{"formula": "Ti6Ge2Pt", "sg": "P-62m, #189", "xc": "HSE06", "remark": "without LO-TO splitting", "highest phonon wavenumber at q = 0 (without LO–TO splitting) [1/cm]": 317}
{"formula": "Rh4CoNiAl6", "sg": "C2/m, #12", "xc": "PBEsol", "remark": "without LO-TO splitting", "highest phonon wavenumber at q = 0 (without LO–TO splitting) [1/cm]": 375}
{"formula": "Hf2Au4Cd3", "sg": "P-3m1, #164", "xc": "PET-MAD-S 1.6 (machine-learned potential)", "remark": "without LO-TO splitting", "highest phonon wavenumber at q = 0 (without LO–TO splitting) [1/cm]": 141}
{"formula": "Ta3HgN", "sg": "Cmcm, #63", "xc": "MACE-MPA-0 (machine-learned potential)", "remark": "without LO-TO splitting", "highest phonon wavenumber at q = 0 (without LO–TO splitting) [1/cm]": 490}
{"formula": "Ta3W3Mo2", "sg": "Immm, #71", "xc": "EAM (force field)", "remark": "without LO-TO splitting", "highest phonon wavenumber at q = 0 (without LO–TO splitting) [1/cm]": 236}
{"formula": "BaPd2Si", "sg": "P63/mmc, #194", "xc": "PET-OMAD-S (machine-learned potential)", "remark": "without LO-TO splitting", "highest phonon wavenumber at q = 0 (without LO–TO splitting) [1/cm]": 293}
{"formula": "MnCo2Pd", "sg": "P3m1", "xc": "PET-OMat-S (machine-learned potential)", "remark": "without LO-TO splitting", "highest phonon wavenumber at q = 0 (without LO–TO splitting) [1/cm]": 264}
{"formula": "CoPdFe", "sg": "Imm2, #44", "xc": "MACE-MPA-0 (machine-learned potential)", "remark": "without LO-TO splitting", "highest phonon wavenumber at q = 0 (without LO–TO splitting) [1/cm]": 201}
{"formula": "PbCd2SeTe2", "sg": "P3m1, #156", "xc": "PBEsol", "remark": "without LO-TO splitting", "highest phonon wavenumber at q = 0 (without LO–TO splitting) [1/cm]": 181}
{"formula": "AgSnBi", "sg": "I4mm, #107", "xc": "rVV10", "remark": "without LO-TO splitting", "highest phonon wavenumber at q = 0 (without LO–TO splitting) [1/cm]": 97}
{"formula": "Co7Ni2", "sg": "P-31m, #162", "xc": "MACE-MPA-0 (machine-learned potential)", "remark": "without LO-TO splitting", "highest phonon wavenumber at q = 0 (without LO–TO splitting) [1/cm]": 236}
{"formula": "CoNiPd2", "sg": "P-6m2, #187", "xc": "SevenNet-l3i5 (machine-learned potential)", "remark": "without LO-TO splitting", "highest phonon wavenumber at q = 0 (without LO–TO splitting) [1/cm]": 247}
{"formula": "LaPtAuGa2", "sg": "P4/nmm, #129", "xc": "PET-MAD-S 1.6 (machine-learned potential)", "remark": "without LO-TO splitting", "highest phonon wavenumber at q = 0 (without LO–TO splitting) [1/cm]": 196}
{"formula": "Ca2RuZnO6", "sg": "I4/m, #87", "xc": "PBEsol", "remark": "without LO-TO splitting", "highest phonon wavenumber at q = 0 (without LO–TO splitting) [1/cm]": 742}
{"formula": "K2MnCl4Br2", "sg": "I4/mmm, #139", "xc": "PBEsol", "remark": "without LO-TO splitting", "highest phonon wavenumber at q = 0 (without LO–TO splitting) [1/cm]": 346}
{"formula": "LiCd2InTe4", "sg": "I-42m", "xc": "PET-OMAD-S (machine-learned potential)", "remark": "without LO-TO splitting", "highest phonon wavenumber at q = 0 (without LO–TO splitting) [1/cm]": 323}
{"formula": "In4GaAs4P", "sg": "R3m, #160", "xc": "GFN1-xTB (tight binding)", "remark": "without LO-TO splitting", "highest phonon wavenumber at q = 0 (without LO–TO splitting) [1/cm]": 322}
{"formula": "Mn4WIn3", "sg": "P4/mmm, #123", "xc": "MACE-MPA-0 (machine-learned potential)", "remark": "without LO-TO splitting", "highest phonon wavenumber at q = 0 (without LO–TO splitting) [1/cm]": 213}
{"formula": "InSb3Al4N8", "sg": "R3m, #160", "xc": "PET-OMat-S (machine-learned potential)", "remark": "without LO-TO splitting", "highest phonon wavenumber at q = 0 (without LO–TO splitting) [1/cm]": 740}
{"formula": "Zr2Sn", "sg": "P63/mmc, #194", "xc": "PET-MAD-S 1.6 (machine-learned potential)", "remark": "without LO-TO splitting", "highest phonon wavenumber at q = 0 (without LO–TO splitting) [1/cm]": 213}
{"formula": "SrCaSn2O6", "sg": "Pmn21, #31", "xc": "rigid-ion Morse (force field)", "remark": "without LO-TO splitting", "highest phonon wavenumber at q = 0 (without LO–TO splitting) [1/cm]": 835}
{"formula": "scheelite-type RbReO4", "case": "(100) plane strained biaxially by +2%", "xc": "r2SCAN", "remark": "without LO-TO splitting", "highest phonon wavenumber at q = 0 (without LO–TO splitting) [1/cm]": 998}
{"formula": "LuFeGa5", "sg": "P4/mmm", "xc": "PBEsol", "remark": "without LO-TO splitting", "highest phonon wavenumber at q = 0 (without LO–TO splitting) [1/cm]": 284}
{"formula": "PdAg2CuIn2", "sg": "P3m1", "xc": "SevenNet-0 (machine-learned potential)", "remark": "without LO-TO splitting", "highest phonon wavenumber at q = 0 (without LO–TO splitting) [1/cm]": 154}
{"formula": "Ge2STe", "sg": "R3m, #160", "case": "(0001) plane strained biaxially by +1.5%", "xc": "optB88-vdW", "remark": "without LO-TO splitting", "highest phonon wavenumber at q = 0 (without LO–TO splitting) [1/cm]": 210}
{"formula": "MgSc2Fe", "sg": "P4/mmm, #123", "case": "(001) plane strained biaxially by -2%", "xc": "HSE12", "remark": "without LO-TO splitting", "highest phonon wavenumber at q = 0 (without LO–TO splitting) [1/cm]": 298}
{"formula": "CaAg6Sb2", "sg": "P4/mmm, #123", "xc": "PBEsol", "remark": "without LO-TO splitting", "highest phonon wavenumber at q = 0 (without LO–TO splitting) [1/cm]": 164}
{"formula": "Ti2Cu3Ru", "sg": "Cmmm", "xc": "PBEsol", "remark": "without LO-TO splitting", "highest phonon wavenumber at q = 0 (without LO–TO splitting) [1/cm]": 292}
{"formula": "CsGeI2Br", "sg": "Pmmm", "xc": "optB88-vdW", "remark": "without LO-TO splitting", "highest phonon wavenumber at q = 0 (without LO–TO splitting) [1/cm]": 133}
{"formula": "CdBr2", "case": "nanosheet, uniaxial strain of -1% in the sheet plane, transverse to the shortest primitive vector", "xc": "LDA", "remark": "without LO-TO splitting", "highest phonon wavenumber at q = 0 (without LO–TO splitting) [1/cm]": 190}
{"formula": "Ag5Se2Cl", "sg": "C2/m, #12", "xc": "PBEsol", "remark": "doubtful: it relaxed to a cell whose proportions differ from the given one's by over 8%; without LO-TO splitting", "highest phonon wavenumber at q = 0 (without LO–TO splitting) [1/cm]": 222}
{"formula": "MoPt3Ni", "sg": "C2/c", "xc": "EAM (force field)", "remark": "without LO-TO splitting", "highest phonon wavenumber at q = 0 (without LO–TO splitting) [1/cm]": 209}